Calculations on La2ZnPbSi2 [Imm2, orthorhombic] with optB88-vdW yield an electronic density of states near the Fermi level (within about 0.2 eV) of 0.385 states/eV per atom. Calculations on strontianite (SrCO3) [Pnma, orthorhombic] with PBEsol yield a conduction-band effective mass of 1.01 m₀.